formula & symmetry & method & remark & formation energy [eV/atom] & measured \\
\hline
AuGaSeTe & P4mm, #99 & SevenNet-l3i5 (machine-learned potential) & - & -0.15 & - \\
Al2InN2Sb & P3m1, #156 & MS-B86bl & doubtful: it includes the strain energy of another functional's geometry & -0.06 & - \\
K2CaTa2O7 & I4/mmm & SevenNet-0 (machine-learned potential) & - & -2.76 & - \\
Pt6In & R-3 & hybrid DFT (HSE06) & - & -0.15 & - \\
inverse Heusler CoMn2Si & F-43m, #216 & OFR2 & doubtful & -0.40 & - \\
CdMg4S6Zn & C2, #5 & DFT-PBEsol & - & -1.16 & - \\
CHf2Rh6 & Fm-3m, #225 & DFT (r2SCAN) & - & -0.79 & - \\
C7H6N4Te3 & P-1, #2 & rVV10 & - & 0.14 & - \\
MoS2TaTe2 & P3m1, #156 & rev-vdW-DF2 & - & -0.60 & - \\
IrNiSi & P4/nmm, #129 & WC & doubtful: it includes the strain energy of another functional's geometry & -0.50 & - \\
Mg3Pb4S3Se4 & R3m, #160 & PET-OMAD-S (machine-learned potential) & - & -0.86 & - \\
Pt3Si & Pm-3m, #221 & MACE-MPA-0 (machine-learned potential) & - & -0.34 & Pt3Si (phase not stated): formation enthalpy = -211 kJ/mol (298 K) \\
BiSbSe2Te & P3m1, #156 & r²SCAN+D3(BJ) & - & -0.31 & - \\
C2H2Cl4 & P2_1/c, #14 & PET-OMat-S (machine-learned potential) & doubtful: it includes the strain energy of another functional's geometry & -0.38 & - \\
CsI6MnSc & P312, #149 & DFT (LDA) & doubtful: it includes the strain energy of another functional's geometry & -1.26 & - \\
Fe2Co2Sn & R-3m & PET-OMat-S (machine-learned potential) & - & 0.02 & - \\
C7Si5Ti2 & R3m, #160 & DFT (r2SCAN) & - & -0.28 & - \\
Au2Ca3Hg2Sb4 & P-3m1, #164 & DFT-PBEsol & - & -0.60 & - \\
Cr2N5Nb2Ta & Imm2, #44 & DFT (r2SCAN) & doubtful: it includes the strain energy of another functional's geometry & -0.98 & - \\
AgAl2LiSe4 & I-42m, #121 & PET-MAD-S 1.6 (machine-learned potential) & - & -0.98 & - \\
Hg2SiTe4 & Aem2 & DFT (r2SCAN) & doubtful: it includes the strain energy of another functional's geometry & -0.11 & - \\
Cl2Sr & P6_3/mmc, #194 & RPA@r²SCAN & - & -2.68 & Cl2Sr (Fm-3m): formation enthalpy = -828 kJ/mol (standard enthalpy, from Born-Haber cycle data) \\
C4V2WZr & C2/m, #12 & DFT (LDA) & doubtful: it includes the strain energy of another functional's geometry & -0.41 & - \\
ordered Ga0.25In0.75P0.75As0.25 & Pm, #6 & DFT-PBEsol & - & -0.22 & - \\
ordered AlTe0.5Se0.25S0.25 & R3m, #160 & rVV10 & - & -0.57 & - \\
Co5Mn4 & I4/mmm, #139 & DFT-PBEsol & - & 0.12 & - \\
HfPd4Sn3 & R-3m, #166 & LAK & - & -0.36 & - \\
GaGeKO4 & I-4, #82 & hybrid DFT (HSE06) & doubtful: it includes the strain energy of another functional's geometry & -1.93 & - \\
AlB5N4P2 & R3, #146 & DFT (r2SCAN) & - & -0.67 & - \\
C3Ti2W2 & R-3m, #166 & optB88-vdW & doubtful: it includes the strain energy of another functional's geometry & -0.40 & - \\
Se4Te2TiV2 & P-6m2, #187 & mBEEF & doubtful: it includes the strain energy of another functional's geometry & -0.64 & - \\
normal spinel Fe2O4Ti & - & optB88-vdW & doubtful: it includes the strain energy of another functional's geometry & -2.18 & formation enthalpy = -356 kcal/mol (spinel, 298 K) \\